the fcc Rh Σ5(001) twist GB with B solute (segregant areal density 1.38 nm^-2) was studied in PBEsol (remark: the same calculation in r2SCAN missed its lab check), where its strongest-binding-site segregation energy, relative to the most stable site in bulk Rh (negative if bound) equals -1.10 eV.
Within r²SCAN+rVV10, CO₂/W(110), clean surface (not dissociated, surface concentration 0.88E14 cm-2) (remark: at best metastable, as a reacted form is lower in r2SCAN+rVV10) is found to have a sum of the net atomic Bader charges over the adsorbate of -1.52 e and a Φ(with adsorbate) − Φ(without adsorbate) of 0.20 eV.
Within harmonic transition-state theory on rev-vdW-DF2, the elementary step AlH₂I* + * → AlHI* + H* on Mo(110) (remark: this method missed its lab check on barriers; a bond is so stretched that an adsorbate may be little more than its pieces) is found to have a log10(k_f/s⁻¹) at 200 °C of 13.0, a log10(k_f/s⁻¹) at 300 °C of 13.1 and a log10(k_f/s⁻¹) at 400 °C of 13.1.
Within r²SCAN+rVV10, SiH₄ on SH/H-terminated Ge(100)-(2×1), one of each per dimer, with the SH groups all on one side of the dimer row (not dissociated, surface concentration 0.78E14 cm-2) is found to have an E_def,surf of 0.01 eV, a ΔE_def of the adsorbate of 0.00 eV, an interaction term of the adsorption energy, with adsorbate and surface in their deformed geometries of -0.21 eV, a nonlocal vdW term of the adsorption energy of -0.15 eV, a zero-point energy change upon adsorption (ΔZPE) of 0.04 eV and a highest harmonic ν̃ of the adsorbate of 2238 cm^-1.
Within r²SCAN-D4//rev-vdW-DF2, solid Er(C11H20NO2)3 (C11H20NO2 has SMILES COCCN=C(C)C=C([O-])C(C)(C)C) (molecular crystal in the P-1 structure, primitive cell of 2 formula units) (remark: the same calculation in rev-vdW-DF2 missed its lab check on differences between like compounds) is found to have a sublimation energy excluding zero-point and thermal contributions of 160.9 kJ mol⁻¹, a sublimation enthalpy at 298 K from the static energy with a −2RT correction of 156.0 kJ mol⁻¹ and a change in D4 dispersion energy on sublimation (static, gas minus crystal) of 119.9 kJ mol⁻¹.
Within r²SCAN molecular dynamics, the recoil ejection of F from the surface of amorphous HfO2 with 6.7 OH per nm², then modified (OH replaced by F: 0.8 per nm²) (PKA: outermost F with 1 F–Hf bond to the surface, E_PKA = 8.367 eV, direction: outward normal, cell: 1.19 nm², temperature: 0 K, one trajectory) (remark: the fragment may still share charge with the slab where its flight was stopped; a learned potential made the glass) is found to have a vertical rise Δz of F at 5.97 fs of 0.54 Å, a vertical rise Δz of F at 12.51 fs of 1.07 Å, a vertical rise Δz of F at 18.52 fs of 1.52 Å, a vertical rise Δz of F at 26.44 fs of 2.05 Å, a vertical rise Δz of F at 35.11 fs of 2.58 Å and a vertical rise Δz of F at 42.61 fs of 3.01 Å.
Within r²SCAN + a Boltzmann size-effect model, A15 Mo₃Si (Pm-3n) ((001) single crystal, in-plane transport perpendicular to [100], fully diffuse surface scattering (p = 0)) (remark: not checked against measurements; its bulk resistivity comes from a calculation that missed its lab check) is found to have a ρ_film (5 nm, 295 K) of 23.2 μΩ·cm, a ρ_film (10 nm, 295 K) of 18.0 μΩ·cm and a ρ_film (20 nm, 295 K) of 15.3 μΩ·cm.
SiCl2 adsorbed on Ni/Si-terminated NiSi(111) precovered with 13.0 Si per nm² (1.16 nm² cell) was studied in rev-vdW-DF2, where its Bader net charge Q_ads equals -0.20 e, its change in surface work function after adsorption equals 0.35 eV and its highest unscaled harmonic adsorbate frequency ω_max equals 499 cm^-1.
Within r²SCAN ΔSCF on r²SCAN+rVV10 geometries, a C atom (in CH3In; bonded to 3 H and In) of reacted InMe3 (split into CH3In (on Ir) and 2 × CH3 (on Ir)) on Ir(111), with a quarter layer of O in fcc hollows (2×2) (coverage 0.98 per nm²) (remark: not checked against measurements; other products may be lower) is found to have a C 1s CLS (ref.: C bonded to 3 H and In in InMe3 gas, WF of adsorbate-free surface added) of 0.19 eV, an initial-state part of the C 1s shift (relative to C bonded to 3 H and In in gaseous InMe3, after adding the adsorbate-free surface's work function) of 2.14 eV and a final-state (screening) part of the C 1s shift (relative to C bonded to 3 H and In in gaseous InMe3, after adding the adsorbate-free surface's work function) of -1.95 eV.
Within HSE06, a Nb interstitial in Si (global-minimum configuration found for each charge state) (remark: the spin is unsure) is found to have an ε(+/0) − E_v of 0.58 eV, a pressure coefficient of ε(+1/0) − E_V of -16 meV/GPa and a pressure derivative of the (+1/0) level depth below the conduction-band minimum of -2 meV/GPa. Measurements on Si (Fd-3m) find a defect level above the valence band of 0.62 eV (for Nb, donor, interstitial).
An O atom (neighbours Ga at 2.06 Å (which has 5 O), Zn at 2.09 Å (5 O), In at 2.11 Å (6 O), In at 2.23 Å (6 O)) in non-crystalline In–Ga–Zn oxide with [In]:[Ga]:[Zn] = 2:1:1 (defect-free, quenched sample 2, rearranged to a lower-energy structure, broadened by 1 eV, energy axis aligned to the experimental ZnO peak) was studied in LAK with a full core hole on r²SCAN geometries (remark: such values missed their lab check; a learned potential made the glass), where its O K-edge XANES onset energy at σ = 0.25 Mb equals 531.85 eV, its center of mass of the O K-edge XAS spectrum between 528 and 548 eV equals 538.36 eV, its O K-edge XAS peak position (1st of 3 peaks) equals 535.1 eV, its position of the 2nd of 3 oxygen K-edge absorption peaks equals 537.2 eV and its energy of the 3rd of 3 peaks in the O K-edge XAS spectrum equals 541.7 eV.
gaseous Rh(hfac) (name: (hexafluoroacetylacetonato)rhodium) was studied in ωB97M-V//ωB97X-D3(BJ) (remark: a ground state's spin is unsure), where its energy change on structural relaxation of the cation after vertical ionization equals -0.65 eV.
Within r²SCAN+rVV10//rev-vdW-DF2, the reaction Ru(acac)3* → Ru(acac)2* + acac* on Al-terminated RuAl(100) precovered with 1.2 acac per nm² (1.61 nm² cell, acac: acetylacetonate) (remark: the same calculation in rev-vdW-DF2 missed its lab check on clean surfaces' barriers; the path may rise further; any barrier to entering the layer is left out; only an estimate, as no saddle converged) is found to have a transition-state energy relative to the gas-phase reactant of -3.71 eV.
Within r²SCAN+rVV10, a shorted capacitor of tetragonal (P4mm) KNbO3 (001) between TiC(001) electrodes (17 cation planes thick, ending in NbO2, rock-salt TiC strained to fit the film, abrupt single-domain model) (remark: not checked against measurements) is found to have an electrode ε_2 (lower principal value, matched to film, tensile +) of -8.1 % and a maximum principal strain of the electrode matched to the film (tensile positive) of -8.1 %.
Within ωB97X-D3(BJ), gaseous SiCl3(Me-amd) (name: trichloro(N,N'-dimethylacetamidinato)silane) is found to have a smallest Cl–Si–N valence angle of 91 deg, a maximum Cl–Si–N valence angle of 165 deg and a N-Si-N bond angle of 68 deg.
Within ωB97M-V/SMD//B3LYP-D4 with no outer waters and a literature proton hydration energy, the aqueous equilibrium [VO(C2H5NO2)(OH)2(H2O)2]⁺ ⇌ [VO2(C2H4NO2)(H2O)] + 2 H2O + H⁺ (ligand, in any protonation state: glycinate) (remark: this method missed its lab check; the method's mean absolute error on like measurements is 4.1 log units) is found to have a pKa value at 25 °C of -6.3 and a standard reaction free energy ΔG° at 25 °C of -35.8 kJ mol⁻¹.